Calculated properties

We ran r²SCAN on Ca2AlSbO6 in R-3 and found that its volumetric mass density is 4.88 g/cm³, its energy relative to competing phases is 13 meV per atom and its atomization energy per atom is 5.52 eV/atom.
We ran HSEsol on Ba23ZnSb8(BO3)8 in P3m1 and found that its volume per atom is 23.9 Å3/atom.
We ran r²SCAN+rVV10 on the (10-3) surface of Cd6ZnSb2Te4 in P21/c and found that its surface formation energy is 0.55 J m-2.
When AgCd3Te4 in I-42m is calculated with r²SCAN+rVV10, the volume per atom is 33.5 Å3/atom.
We ran r²SCAN+rVV10 on Ba3AlTe4Br in I4/mcm and found that its magnetic moment per atom is 0.00 μB per atom.
We ran r²SCAN on ZrRuTe2 in Pmna and found that its calculated bandgap energy is 0.00 eV.
When AlSi2B4O5N4(OH) in P-1 is calculated with r²SCAN, the ΔEf is -2.17 eV/atom.
We ran r²SCAN on Ta6Ni9Pt2CuCd2 in P4mm and found that its volume per atom is 14.3 Å3/atom.
When SrRh in Cmcm is calculated with r²SCAN, the G-modulus is 22 GPa and the Young's modulus of elasticity is 57 GPa.
When Ba3N in P6_322 is calculated with r²SCAN, the volumetric mass density is 4.67 g/cm³, the energy relative to competing phases is 190 meV per atom, the atomization energy per atom is 2.99 eV/atom and the electronic density of states at the Fermi level N(EF) is 0.68 per eV per atom.
When K2Zn2Al7P9 in Imm2 is calculated with r²SCAN+rVV10, the volumetric mass density is 2.61 g/cm³, the energy relative to competing phases is 48 meV per atom and the atomization energy per atom is 3.82 eV/atom.
When Mg26SiTe27 in R3m is calculated with HSE, the calculated band gap with SOC is 2.37 eV.